Calculated properties

[r2SCAN+rVV10] InCl₂ [Pnna]: ΔEf = -1.26 eV per atom [lab value: In2Cl4 (orthorhombic): formation enthalpy = -726 kJ/mol]
[r²SCAN] FeRhIrZn [F-43m]: ΔEf = -0.33 eV per atom
[r²SCAN] Ca₆Ni₂Bi [Immm]: ΔEf = -0.30 eV per atom
[r²SCAN] ScMgPd₂ [P4/mmm]: ΔEf = -0.83 eV per atom